Simulation summary

* Hf2V3MnH2 (C2/m): DFT (r2SCAN) site magnetic moment (max.) 2.83 μB, magnetisation μ0M 0.01 T, absolute spin polarisation at the Fermi level 24 %
* Zn3MoO5 (Cmc21): DFT (r2SCAN) calculated density 6.04 g/cc, formation energy with respect to competing phases 160 meV atom⁻¹, energy of cohesion 4.34 eV per atom
* BeZnSe2 (I-42d): DFT (r2SCAN) compression modulus 72 GPa
* pyrochlore AgSbO3: r2SCANh net spin moment 0.0 μB per atom
* CoSbO6P (P-1): r2SCAN+U+rVV10 calculated Eg^dir 2.68 eV
* InPt6Hf (Fm-3m): the RPA on formation and cohesion (on r2SCAN's orbitals) (remark: from fcc In) RPA formation energy -0.79 eV per atom
* CoZnCa3O6 (Cmcm): PBEsol+DMFT at 600 K, paramagnetic largest equal-time local moment ⟨m_z²⟩^(1/2) from dynamical mean-field theory (DMFT) 2.99 μB, largest long-lived local moment along one axis in paramagnetic DMFT 2.80 μB, calculated energy gap of the paramagnetic state from dynamical mean-field theory 0.0 eV
* PdMn2 (Cmcm): DFT (r2SCAN) site magnetic moment (max.) 4.00 μB, magnetisation μ0M 0.00 T, absolute spin polarisation at the Fermi level 0.00 %, energy gain of the FM state over the most stable alternative spin configuration -247 meV per magnetic atom
* ZrMo2O8 (C2/c), (001) surface: DFT (r2SCAN) E_surf 0.6 J/m²
* MnCoN2 (I-42d), (102) facet: DFT (r2SCAN) work function Φ 4.6 eV
* InCd2LiTe4 (I-42m): hybrid DFT (HSE06) calculated Eg^dir 1.95 eV, calculated density 5.19 g/cc, formation energy with respect to competing phases 0 meV atom⁻¹
* OsCa2H6 (Fm-3m): DFT (r2SCAN) enthalpy of formation -0.7 eV per atom
* Mn3CdSe4 (Pmma): hybrid DFT (HSE06) calculated E_gap 2.1 eV
* Cu2WV (P21/m): DFT (r2SCAN) cell volume per atom 13 A^3/atom
* NiCrGdSmSi4 (Pmmn), (100) facet: DFT (r2SCAN) E_surf 1.7 J/m²
* Sr3SnOSe4 (Pna21): DFT (r2SCAN) calculated density 4.96 g/cc, formation energy with respect to competing phases 98 meV atom⁻¹, energy of cohesion 4.27 eV per atom